Computed values

At the r2SCAN with semicore states level, an In atom (bonded to 6 O at 2.11 to 2.23 Å) in low-density a-InGaZnO4 model with ρ = 5.53 g·cm⁻³ (defect-free quenched configuration #3) (remark: such values missed their lab check, which had only other elements; a learned potential made the glass) shows a ¹¹⁵In NMR quadrupolar coupling parameter C_Q of 208 MHz.

According to r2SCAN+rVV10, the reaction P-O + HCl → P-Cl + H-O of one molecule with one P-O bond in Si32P4O74 model of phosphosilicate glass with one phosphorus atom per eight silicon atoms (P–O scission at a site chosen as representative, 1.57 Å bond, target P bound to 4 O, leaving-group O shared by 1 P and 1 Si with a bridging angle of 134°) (remark: the glass is a bond-switching model; rough, as the saddle's unstable mode wasn't resolved) has a ΔZPE‡ relative to the separated gas molecule and glass host of 0.11 eV.